Simulation summary

When the elementary step cyclo[CH2CH2CH2CHCH]* → cyclo[CH2CH2CHCHCH]* + H* on the Ru(10-11) surface is calculated with optB88-vdW//rev-vdW-DF2 (remark: the same calculation in rev-vdW-DF2 missed its lab check), the activation barrier relative to the adsorbed reactant is 0.29 eV and the ETS relative to the gas-phase reactant is -1.39 eV.
When the reaction MoO2(acac)2(g) + 4 NH3(g) → Mo(s) + 4 HCN(g) + 6 CO(g) + 11 H2(g) (acac: acetylacetonate) is calculated with CCSD(T) with measured sublimation enthalpies, the ΔHr at 298 K is 12.91 eV.
We ran one-shot HSE06 on r2SCAN+rVV10 orbitals and geometries on a free-standing (110)-cut membrane of rutile-structured SnO2 (P42/mnm) comprising 5 cationic layers (bare) (remark: not checked against measurements; the k-mesh can miss a band edge) and found that its IP (average of both sides) is 8.57 eV.
We ran scalar-relativistic CCSD(T) on a two-atom system of uncharged Ca and Ni in free space (lowest electronic state found, relative to the separate atoms) (remark: not checked against measurements) and found that its potential energy of interaction with the atoms 0.2 Å apart is 10463.8 eV, its potential energy of interaction with the atoms 0.25 Å apart is 6436.5 eV, its potential energy of interaction with the atoms 0.3 Å apart is 4126.3 eV, its potential energy of interaction with the atoms 0.35 Å apart is 2772.6 eV, its potential energy of interaction with the atoms 0.4 Å apart is 1951.9 eV and its potential energy of interaction with the atoms 0.45 Å apart is 1425.9 eV.
We ran HSE06 hybrid DFT on Ge at the P position in B3 AlP (remark: not checked against measurements) and found that its 0–0 transition energy for electron capture starting from charge state 0 is 1.42 eV, its Franck–Condon shift for electron capture at charge 0 is 0.41 eV, its average phonon energy ⟨ħω⟩ for electron trapping at a defect of charge 0 is 43 meV, its lower limit of the Huang-Rhys parameter for electron capture at q = 0 is 9.5, its classical electron capture barrier ΔEb (initial charge 0) is 0.62 eV and its photoluminescence peak energy for radiative recombination of a conduction-band electron with the defect in charge state 0 is 1.01 eV.
We ran PBE0-D3(BJ)//ωB97X-D3(BJ) on gaseous GeBr⁻ (triplet, anion of: bromogermylidyne radical) (remark: the singlet is spin-contaminated, so the true gap is probably about twice this) and found that its electronic energy difference (singlet minus triplet) is 0.25 eV.
We ran RPBE-D3//r2SCAN+rVV10 on BuOH adsorbed on bare Cu2O(111) (coverage 0.81 per nm², intact) and found that its adsorbate binding energy Eb (more negative = stronger binding) is -1.47 eV.
When the gas-phase dissociative ionization e⁻ + SiMeCl3 → SiMeCl2⁺ + Cl + 2 e⁻ is calculated with CCSD(T)//ωB97X-D3(BJ) (remark: not checked against measurements), the thermodynamic threshold (T = 0 K) is 12.06 eV.
We ran DFT-LDA on polar orthorhombic (Pca21) ZrO2 with Lu on 6.25% of the cation sites and compensating vacancies on 1.56% of the O sites ((111) film at 0% biaxial strain, one quasi-random Zr30Lu2O63 cell, single domain, axis 1 the long one and 3 along the polarization as counted from fluorite) (remark: not checked against measurements) and found that its C44 is 80 GPa, its C55 is 82 GPa and its C66 is 116 GPa.
When the recoil ejection of Cl from the surface of clean W(110) + 7.1 Cl/nm² (kick along the outward normal to the Cl atom, which has 3 Cl-W bonds to the surface and is outermost, 0.85 nm² cell at 0 K, one trajectory after a recoil of 4.3 eV) is calculated with r2SCAN molecular dynamics (remark: the fragment may still share charge with the slab where its flight was stopped), the perpendicular kinetic energy E⊥ of Cl at 10.65 fs is 3.71 eV, the perpendicular kinetic energy E⊥ of Cl at 23.43 fs is 2.74 eV, the perpendicular kinetic energy E⊥ of Cl at 38.42 fs is 1.95 eV, the perpendicular kinetic energy E⊥ of Cl at 53.03 fs is 1.46 eV, the perpendicular kinetic energy E⊥ of Cl at 73.34 fs is 1.09 eV and the perpendicular kinetic energy E⊥ of Cl at 96.33 fs is 0.89 eV.
We ran B2GP-PLYP-D3(BJ)//ωB97X-D3(BJ) on the gas-phase electron-impact dissociative ionization e + CBr3 → CBr2⁺ + Br + 2e (remark: not checked against measurements) and found that its thermodynamic threshold (T = 0 K) is 11.01 eV.
We ran B2GP-PLYP-D3(BJ)//ωB97X-D3(BJ) on the gas-phase dissociative electron attachment e⁻ + AsFBr → AsBr⁻ + F (remark: not checked against measurements) and found that its thermodynamic threshold (T = 0 K) is 2.96 eV.
We ran ωB97M-V//ωB97X-D3(BJ) on gaseous MoI3 (name: molybdenum triiodide) and found that its Mo 4d AO contribution to the ionized MO (vertical ionization) is 60 %, its I 5p AO contribution to the ionized MO (vertical ionization) is 39 % and its RMS radius of the orbital vacated by vertical ionization is 1.9 Å.
We ran r2SCAN+rVV10 on the reaction C4H11OSi* + H* → C4H12OSi at a full inhibitor layer of butylsilane (bound by SiH3(nBu) + H* → SiC4H11* + H2; 2.7 per nm²) on a-Al2O3 (7.2 OH/nm²) (1.11 nm² cell) (remark: this method missed its lab check on layers' densities and losses; one patch of a glass that a learned potential made; the reference surface relaxed to a lower form; the slab has a lower form) and found that its reaction barrier is 0.48 eV, its ΔEr (products adsorbed on the surface) is 0.36 eV, its ΔE_rxn (separated products) is 1.73 eV and its by-product desorption energy is 1.37 eV.
We ran a collision-limit estimate on ωB97M-V//PBE0-D3(BJ) with Lindemann falloff on the gas-phase reaction Al(C2H5)2F → Al(C2H5)(CH2)F + CH3 (remark: not checked against measurements) and found that its log₁₀ kub (s⁻¹), upper bound at T = 300 °C and p(N2) = 100 Pa is -12.7.
We ran transition-state theory on r2SCAN-D4//PBE0-D3(BJ) with Lindemann falloff on the gas-phase reaction Rh(cod)Cp → Rh(cyclo[CH2CH2CHCHCH2CHCHCH]) + CpH (cod: 1,5-cyclooctadiene) (remark: the same calculation in ωB97M-V missed its lab check on main-group rates; the saddle lies below the separated products; a ground state's spin is unsure) and found that its lg(k/s⁻¹) at 300 °C in 100 Pa of N2 is -15.4.
We ran HSE06 + Boltzmann transport with a constant relaxation time on CaNi4B (P6/mmm) (r2SCAN structure) (remark: the same calculation in r2SCAN missed its lab check on Hall coefficients for a constant mean free path) and found that its ordinary RH (B ∥ a, B → 0, 295 K) is -2.87 ×10⁻¹⁰ m³/C, its 295 K low-field ordinary Hall coefficient (B along c, electrons negative, holes positive) is 1.13 ×10⁻¹⁰ m³/C and its orientationally averaged weak-field ordinary Hall coefficient at 295 K is -1.54 ×10⁻¹⁰ m³/C.
When one Fe atom on free-standing monolayer 1H-MoTe2 with two Te vacancies, one in each face and as close as they can be (at the transition state for passing through) is calculated with r2SCAN+rVV10, the E_def(sheet) is 1.86 eV.
We ran scalar-relativistic LDA on a two-atom system of uncharged C and F in free space (lowest electronic state found, relative to the separate atoms) (remark: not checked against measurements) and found that its potential energy of interaction with the atoms 0.6 Å apart is 70.93 eV, its potential energy of interaction with the atoms 0.7 Å apart is 31.94 eV, its potential energy of interaction with the atoms 0.8 Å apart is 11.65 eV, its potential energy of interaction with the atoms 0.9 Å apart is 1.225 eV, its potential energy of interaction with the atoms 1 Å apart is -3.946 eV and its potential energy of interaction with the atoms 1.1 Å apart is -6.296 eV.
When Si-H bond oxidation by aqueous peracetic acid (Si cluster model Si(SiH3)(OH)2-H) (3 further explicit waters, etchant at 1 mol/L, multistep oxidation) is calculated with ωB97M-V/SMD//B3LYP-D4 (remark: this method missed its lab check), the activation free energy at 25 °C (largest rise from the reactants or any earlier minimum) is 103.1 kJ/mol, the log10 of the Eyring rate constant per bond (s⁻¹) at 25 °C and 1 M etchant is -5.3 and the log_10 of the second-order transition-state theory rate constant per bond in M⁻¹ s⁻¹ (25 °C, dilute limit) is -5.3.
We ran HSE06 hybrid DFT on Hf on In's site next to a vacancy of In in InGaZnO4 (P2/m) (Ga and Zn ordered in rows, charge -1, spin 1/2, on the In site with 6 O at a mean 2.19 Å and the In site with 6 O at a mean 2.19 Å, about C1 symmetry, nucleus: Zn with 5 O at 1.97 to 2.20 Å, 2.02 Å from the atom with the most spin) and found that its CQ(⁶⁷Zn) is -7.84 MHz, its EFG asymmetry parameter η is 0.55, its Voronoi spin population of the atom is 0.007 electrons, its atomic s spin population ρs (PAW sphere) is -0.004 electrons, its atomic p spin population ρp (PAW sphere) is -0.004 electrons and its atomic d spin population ρd (PAW sphere) is 0.014 electrons.
When the reaction AlCpI2* → AlCpI* + I* on Al/Ir-terminated IrAl(110) is calculated with rev-vdW-DF2 (remark: this method puts whole depositions too far uphill), the reaction energy with each species adsorbed separately is -0.44 eV.
We ran optB88-vdW//r2SCAN+rVV10 on the reaction Ru(EtCp)(NC4H4) → Ru(EtCp)* + NC4H4* (Ru(EtCp)(NC4H4) = (ethylcyclopentadienyl)(pyrrolyl)ruthenium) on clean (111) facet of Cu (0.88 nm² cell) (remark: r2SCAN+rVV10 missed its lab check on barriers; a lower, reacted state exists; crowded by its periodic images) and found that its surface reaction barrier starting from the adsorbed state is 1.32 eV.
We ran HSE06 hybrid DFT on N occupying the oxygen site in amorphous 2:3:1 In-Ga-Zn oxide (at an O site originally bonded to Ga at 1.88 Å, Ga at 2.02 Å, Zn at 2.12 Å, In at 2.22 Å, Fermi level at the conduction band minimum, against ½N2 and ½O2) (remark: a learned potential made the glass; not checked against measurements, and a related check on crystals missed; a single hole may be bound too weakly; one site in one model) and found that its ΔEf (charge 0) is 4.84 eV.
We ran scalar-relativistic MP2 on a two-atom system of uncharged Al and Pt in free space (lowest electronic state found, classical scattering by the repulsive part of the potential, by centre-of-mass energy) (remark: not checked against measurements) and found that its σm at 100 eV is 3.89 Å² and its σm at 300 eV is 2.43 Å².
We ran CCSD(T)//ωB97X-D3(BJ) on CrO2I2 → CrO2I + I (gas phase) (remark: not checked against measurements; some of this molecule's thresholds have a large triples correction; spin-contaminated) and found that its dissociation energy at 0 K is 2.28 eV.
We ran r2SCAN meta-GGA on polar orthorhombic (Pca21) HfO2 with uncompensated vacancies on 1.56% of the O sites ((001) film at +2% biaxial strain, Hf32O63 cell, uniform polarization reversal with the polar and spacer layers swapping roles) (remark: not checked against measurements) and found that its barrier height for polarization switching is 23.8 meV per formula unit, its energy of the polarization-reversed state with respect to the starting state, for a fixed dopant arrangement is 9.9 meV per formula unit and its half of the polarisation reversal 2P_s along the c-axis is 44.3 μC/cm2.
We ran r2SCAN+rVV10 on a single Ag atom adsorbed on the distorted bare (100) surface of cubic TaN (unreacted with the surface) (remark: this method missed its lab check; the slab's magnetism may be an artefact; a soft, vacancy-free slab, unlike the real crystal) and found that its energy required to remove the adatom from the surface to vacuum as a free atom is 2.02 eV.
When the gas-phase ion-pair formation e⁻ + n-C5H12 → CH3CH2CHCH2CH3⁺ + H⁻ + e⁻ (parent molecule: pentane) is calculated with ωB97M-V//ωB97X-D3(BJ) (remark: not checked against measurements), the thermodynamic threshold (T = 0 K) is 10.40 eV.
We ran HISS on a Si dangling bond (backed by two Si and one O) with added F near the interface of HfO2/SiO2 on Si(001) (0.6 Å into the Si from interface 1, the upper (001) face of Si against SiO2) (remark: one site in one model; shallow levels aren't counted; a lower structure may be missing) and found that its charge state of lowest formation energy over the whole Si band gap is 0.00 e.
We ran harmonic transition-state theory on r2SCAN+rVV10//rev-vdW-DF2 on the reaction Zr(cyclo[CCHCHCHCH])* → Zr* + cyclo[CCHCHCHCH]* on Si-terminated ZrSi2(021) (axes c < a < b) (remark: the same calculation in rev-vdW-DF2 missed its lab check on barriers) and found that its log10(k1/s⁻¹), forward step, T = 200 °C is -12.7, its log10(k1/s⁻¹), forward step, T = 300 °C is -8.1, its log10(k1/s⁻¹), forward step, T = 400 °C is -4.8 and its log10 kb (s⁻¹ per site, unit coverages) at 300 °C is 1.9.
We ran DFT (PBEsol) on Ta3Be2 (P4/mbm) (r2SCAN structure) and found that its ballistic conductance per unit area across the (001) plane is 0.941 ×10¹⁵ S/m², its ballistic conductance per unit area across the (100) plane is 0.718 ×10¹⁵ S/m², its ballistic conductance per unit area across the (110) plane is 0.671 ×10¹⁵ S/m², its ballistic conductance per unit area across the (101) plane is 0.916 ×10¹⁵ S/m² and its ballistic conductance per unit area across the (111) plane is 0.882 ×10¹⁵ S/m².